{"compound": "amorphous In2O3", "system": "In atom (bonded to 5 O; 2.92 Å from the defect) at an O vacancy with one H 3.8 Å away (charge -1; as H on metal; the missing O was bonded to 3 In; the metals nearest to the vacant site are In at 1.8 Å, In at 1.9 Å, In at 2.2 Å, In at 3.5 Å and In at 3.5 Å)", "method": "DFT (r2SCAN)", "remark": "not checked against measurements; a learned potential made the glass; it may ionize in a larger cell; metals trap two of the electrons, and in HSE06 such forms are almost never as stable as charge +1; without the cell's charged background, about 0.2 eV higher per unit of positive charge; with the core hole its sign may differ", "initial-state In 1s core-level binding energy shift relative to the In average in the defect-free film [eV]": 0.14, "In 1s binding energy shift without final-state effects, relative to the same atom in the absence of the defect [eV]": 0.06}
{"compound": "a-In-Ga-O (cation ratio In:Ga = 2:1)", "system": "In atom (bonded to 5 O; 3.71 Å from the defect) at an O vacancy (charge +2; the missing O was bonded to 1 In and 2 Ga; nearest metals Ga at 2.1 Å, Ga at 2.2 Å, In at 2.3 Å, Ga at 3.2 Å and In at 3.5 Å)", "method": "DFT (r2SCAN)", "remark": "not checked against measurements; a learned potential made the glass; without the cell's charged background, about 0.2 eV higher per unit of positive charge; with the core hole its sign may differ", "initial-state In 1s core-level binding energy shift relative to the In average in the defect-free film [eV]": 0.47, "In 1s binding energy shift without final-state effects, relative to the same atom in the absence of the defect [eV]": 0.09}
{"compound": "non-crystalline In–Ga–Zn oxide with [In]:[Ga]:[Zn] = 2:3:1", "system": "In atom (bonded to 5 O; 3.02 Å from the defect) at an O vacancy holding one H (charge +1; as H on metal; the missing O was bonded to 1 In and 2 Ga; nearest metals Ga at 1.6 Å, In at 2.5 Å, Ga at 2.8 Å, Ga at 2.8 Å and In at 3.2 Å)", "method": "DFT (r2SCAN)", "remark": "not checked against measurements; a learned potential made the glass; includes a lasting rearrangement of the glass; without the cell's charged background, about 0.2 eV higher per unit of positive charge; with the core hole its sign may differ", "initial-state In 1s core-level binding energy shift relative to the In average in the defect-free film [eV]": 0.30, "In 1s binding energy shift without final-state effects, relative to the same atom in the absence of the defect [eV]": 0.00}
{"compound": "non-crystalline In–Ga–Zn oxide with [In]:[Ga]:[Zn] = 1:2:1", "system": "In atom (bonded to 5 O; 3.24 Å from the defect) at an O vacancy (charge +2; the missing O was bonded to 1 In and 2 Ga; nearest metals Ga at 2.1 Å, Ga at 2.3 Å, In at 3.2 Å, In at 3.4 Å and Ga at 3.5 Å)", "method": "DFT (r2SCAN)", "remark": "not checked against measurements; a learned potential made the glass; the structure isn't a minimum in HSE06; includes a lasting rearrangement of the glass; without the cell's charged background, about 0.2 eV higher per unit of positive charge; with the core hole its sign may differ", "initial-state In 1s core-level binding energy shift relative to the In average in the defect-free film [eV]": -0.15, "In 1s binding energy shift without final-state effects, relative to the same atom in the absence of the defect [eV]": 0.05}
{"compound": "non-crystalline In–Ga–Zn oxide with [In]:[Ga]:[Zn] = 3:1:1", "system": "In atom (bonded to 5 O; 3.60 Å from the defect) at an O vacancy holding two H (charge +2; as one H on metal and a hydroxyl; the missing O was bonded to 1 In and 2 Ga; nearest metals Ga at 1.9 Å, Ga at 2.2 Å, In at 2.8 Å, In at 3.4 Å and In at 3.5 Å)", "method": "DFT (r2SCAN)", "remark": "not checked against measurements; a learned potential made the glass; without the cell's charged background, about 0.2 eV higher per unit of positive charge; with the core hole its sign may differ", "initial-state In 1s core-level binding energy shift relative to the In average in the defect-free film [eV]": -0.45, "In 1s binding energy shift without final-state effects, relative to the same atom in the absence of the defect [eV]": -0.07}
{"compound": "non-crystalline In–Ga–Zn oxide with [In]:[Ga]:[Zn] = 1:1:4", "system": "In atom (bonded to 6 O; 3.64 Å from the defect) at an O vacancy (charge +2; the missing O was bonded to 1 Ga and 3 Zn; nearest metals Ga at 1.8 Å, Zn at 2.0 Å, Zn at 2.3 Å, Zn at 2.5 Å and Ga at 2.9 Å)", "method": "DFT (r2SCAN)", "remark": "not checked against measurements; a learned potential made the glass; without the cell's charged background, about 0.2 eV higher per unit of positive charge; with the core hole its sign may differ", "initial-state In 1s core-level binding energy shift relative to the In average in the defect-free film [eV]": -0.20, "In 1s binding energy shift without final-state effects, relative to the same atom in the absence of the defect [eV]": 0.45}
{"compound": "a-In-Zn-O (cation ratio In:Zn = 1:1)", "system": "In atom (bonded to 5 O and 1 H; to 6 O without the defect; 1.97 Å from the defect) at an O vacancy holding one H (charge +1; as H on metal; the missing O was bonded to 3 In and 1 Zn; nearest metals Zn at 1.8 Å, In at 2.2 Å, In at 2.3 Å, In at 2.8 Å and In at 2.9 Å)", "method": "DFT (r2SCAN)", "remark": "not checked against measurements; a learned potential made the glass; without the cell's charged background, about 0.2 eV higher per unit of positive charge; with the core hole its sign may differ", "initial-state In 1s core-level binding energy shift relative to the In average in the defect-free film [eV]": 0.50, "In 1s binding energy shift without final-state effects, relative to the same atom in the absence of the defect [eV]": 0.39}
{"compound": "a-In-Zn-O (cation ratio In:Zn = 2:1)", "system": "In atom (neighbours O at 2.07, 2.07, 2.12 and 2.17 Å; H at 1.88 Å; nearest metal In at 3.14 Å; 1.88 Å from the defect) at an O vacancy holding one H (charge +1; as H on metal; the missing O was bonded to 3 In; nearest metals In at 2.1 Å, In at 2.2 Å, In at 2.5 Å, Zn at 3.1 Å and Zn at 3.1 Å)", "method": "DFT (r2SCAN)", "remark": "not checked against measurements; a learned potential made the glass; without the cell's charged background, about 0.2 eV higher per unit of positive charge; with the core hole its sign may differ", "initial-state In 1s core-level binding energy shift relative to the In average in the defect-free film [eV]": 0.06, "In 1s binding energy shift without final-state effects, relative to the same atom in the absence of the defect [eV]": 0.42}
{"compound": "amorphous In-Zn oxide (In:Zn = 5:1)", "system": "In atom (bonded to 4 O; to 5 O without the defect; 3.29 Å from the defect) at an O vacancy (charge +2; the missing O was bonded to 2 In and 1 Zn; nearest metals Zn at 2.3 Å, In at 2.5 Å, In at 2.9 Å, Zn at 3.2 Å and In at 3.2 Å)", "method": "DFT (r2SCAN)", "remark": "not checked against measurements; a learned potential made the glass; without the cell's charged background, about 0.2 eV higher per unit of positive charge; with the core hole its sign may differ", "initial-state In 1s core-level binding energy shift relative to the In average in the defect-free film [eV]": 0.53, "In 1s binding energy shift without final-state effects, relative to the same atom in the absence of the defect [eV]": 0.23}
{"compound": "a-In-Ga-O (cation ratio In:Ga = 1:1)", "system": "In atom (neighbours O at 2.01, 2.07, 2.13, 2.15 and 2.30 Å; nearest metal Ga at 3.03 Å; 2.38 Å from the defect) at an O vacancy (charge +2; the missing O was bonded to 3 In and 1 Ga; nearest metals In at 2.4 Å, In at 2.5 Å, Ga at 2.7 Å, In at 2.7 Å and Ga at 3.2 Å)", "method": "DFT (r2SCAN)", "remark": "not checked against measurements; a learned potential made the glass; the structure isn't a minimum in HSE06; without the cell's charged background, about 0.2 eV higher per unit of positive charge; with the core hole its sign may differ", "initial-state In 1s core-level binding energy shift relative to the In average in the defect-free film [eV]": 0.25, "In 1s binding energy shift without final-state effects, relative to the same atom in the absence of the defect [eV]": 0.64}
{"compound": "non-crystalline In–Ga–Zn oxide with [In]:[Ga]:[Zn] = 4:2:3", "system": "In atom (bonded to 5 O; 3.38 Å from the defect) at an O vacancy (charge +2; the missing O was bonded to 4 In; nearest metals In at 2.3 Å, In at 2.5 Å, In at 2.6 Å, Zn at 3.2 Å and In at 3.4 Å)", "method": "DFT (r2SCAN)", "remark": "not checked against measurements; a learned potential made the glass; without the cell's charged background, about 0.2 eV higher per unit of positive charge; with the core hole its sign may differ", "initial-state In 1s core-level binding energy shift relative to the In average in the defect-free film [eV]": 0.31, "In 1s binding energy shift without final-state effects, relative to the same atom in the absence of the defect [eV]": 0.17}
{"compound": "amorphous In-Ga-Zn oxide (In:Ga:Zn = 1:4:1)", "system": "In atom (bonded to 5 O; 2.42 Å from the defect) at interstitial H (charge -1; as a hydroxyl; nearest metals In at 2.4 Å, Ga at 2.5 Å, Ga at 2.7 Å, In at 2.8 Å and In at 2.8 Å)", "method": "DFT (r2SCAN)", "remark": "not checked against measurements; a learned potential made the glass; metals trap two of the electrons, and in HSE06 such forms are almost never as stable as charge +1; includes a lasting rearrangement of the glass; without the cell's charged background, about 0.2 eV higher per unit of positive charge; with the core hole its sign may differ", "initial-state In 1s core-level binding energy shift relative to the In average in the defect-free film [eV]": 0.01, "In 1s binding energy shift without final-state effects, relative to the same atom in the absence of the defect [eV]": -0.51}